With r2SCAN molecular dynamics, we obtain for a recoiling Hf atom in HfO2 (monoclinic baddeleyite structure, axes a < b < c, β = 99°, bonded to 7 O, 192-atom cell at 0 K, kicked along [-1 -0.09 0.02], 47° from pointing at a bonded neighbour, on a line that passes 0.8 Å from the O atom 3.5 Å ahead) (remark: this method missed its lab check in oxides; from the kinematics of one head-on collision with a free atom) a threshold Xe ion energy for any lasting displacement damage of 50.3 eV and an E_min of electrons to transfer Ed (any surviving defect) of 1570 keV.
With transition-state theory on RPBE//r2SCAN+rVV10, we obtain for the reaction In-O-H* + TiCl4 → In-O-TiCl3* + HCl (next cycle's ligand exchange; following O-H* + InMe3 → O-InMe2* + CH4 and then O-InMe2* + H2O → O-InMe(OH)* + CH4 and then O-InMe(OH)* + H2O → O-In(OH)2* + CH4; the grafted In is bonded to one O and one OH of the surface) on α-cristobalite SiO2(101) slab with 4.9 single Si–OH groups per square nanometer of surface (in-plane supercell area of 1.63 nm²) (remark: r2SCAN+rVV10 missed its lab check on barriers; a lower path may exist; other bonds change too; the starting surface has a lower form) a base-10 logarithm of the forward reaction rate (s⁻¹ per vacant site) for the gaseous reactant at 1 Torr and 300 °C of -1.5, a base-10 logarithm of the forward reaction rate (s⁻¹ per vacant site) for the gaseous reactant at 1 Torr and 400 °C of -1.1, a log10(k/s⁻¹) from the adsorbed state at 100 °C of 4.9, a log10(k/s⁻¹) from the adsorbed state at 200 °C of 6.7, a log10(k/s⁻¹) from the adsorbed state at 300 °C of 7.8 and a log10(k/s⁻¹) from the adsorbed state at 400 °C of 8.6.
Calculations on a surface O atom (bonded to 2 Al, and to W of the adsorbate; 0.1 Å above the adsorbate-free surface's top heavy atom) beside the adsorbed product of the step O-H* + O-WCl4* → (O)2WCl3* + HCl (earlier: WCl5 binds at O-H and loses Cl as HCl) on hydroxylated alpha-phase Al2O3 (0001) with 15.3 × 10¹⁴ bridging OH groups per cm² (surface concentration Γ = 0.73 nm⁻²) with r2SCAN ΔSCF on r2SCAN+rVV10 geometries (remark: its lab check passed, but had no case like this; the product may have lower forms; less sure, as electrons probably drifted into a level that the hole pulls down) yield an O 1s BE (vs. E_vac of the adsorbate-free surface, one-point calibration to experiment) of 534.99 eV, a ΔBE(O 1s) vs. the substrate peak of 0.75 eV and a final-state component of the O 1s CLS (referenced to the substrate line) of -0.78 eV.
With binary-encounter-Bethe (BEB) theory on Hartree-Fock orbitals with an ωB97M-V threshold, we obtain for gaseous Bi(SH)2 (name: bis(sulfanyl)bismuth) (remark: this method missed its lab check) a peak electron-impact total ionization cross section (TICS) of 13.1 Å².
Calculations on OH-covered m-ZrO2(001) with 7.5 nm⁻² bridge-bonded OH, after one-for-one Cl-for-OH exchange of 7.5 OH nm⁻² (surface area of 1.07 nm² per cell) with r2SCAN+rVV10 yield a mean QTAIM (Bader) atomic charge in the starting surface, surface Zr subsequently bonded to 2 added Cl of 2.66 e, a mean net atomic charge (Bader) after modification, surface Zr with 2 added Cl neighbors of 2.60 e, an average initial length of the Zr–O back bonds left unbroken by the modification, for surface Zr atoms that bond to 2 added Cl of 2.172 Å and a mean Zr–O back-bond length after modification, intact back bonds of surface Zr bonded to 2 added Cl of 2.103 Å.
With DFT-r2SCAN, we obtain for an O atom (neighbours Ga at 1.78 Å (which has 4 O), Ga at 1.89 Å (4 O), Zn at 1.93 Å (4 O); 3.51 Å from the defect) at an O vacancy with one H 4.2 Å away (charge -1; as H on metal; the missing O was bonded to 2 In and 1 Zn; the metals nearest to the vacant site are In at 1.6 Å, In at 1.8 Å, Zn at 2.2 Å, Zn at 2.6 Å and In at 3.4 Å) in a-InGaZnO4 at a low density of 5.24 g/cm³ (remark: not checked against measurements; a learned potential made the glass; metals trap two of the electrons, and in HSE06 such forms are almost never as stable as charge +1; without the cell's charged background, about 0.2 eV higher per unit of positive charge; with the core hole its sign may differ) an O 1s XPS binding energy shift (initial-state approximation) referenced to the mean of all O sites in the defect-free film of -0.41 eV and an O 1s BE shift (initial state only, same atom, defective minus pristine) of -0.69 eV.
With PBEsol ΔSCF on r2SCAN+rVV10 geometries, we obtain for an Al atom (bonded to 3 Cl, and to 3 O of the surface) of intact adsorbed AlCl3 on AlN(0001), with OH on three in four of the top Al atoms and H2O on the rest (coverage 1.00 per nm²) (remark: not checked against measurements; the slab has an unscreened polarization field; the surface is metastable, as it has a lower form; a bond of the surface opens) an Al 2p3/2 core-level shift with respect to Al bound to 3 Cl atoms in gaseous AlCl3 of -3.38 eV.
With PBEsol ΔSCF on r2SCAN geometries, we obtain for an Y–vacancy defect pair (Y(Zr)–Vac(O)) in zirconium silicate (space group I4_1/amd) (charge +1, atom: Zr with 7 O at 2.07 to 2.40 Å, 2.4 Å from the defect) (remark: such values missed their lab check, which had only other elements) a Zr 3d BE shift vs. pristine crystal of 0.49 eV.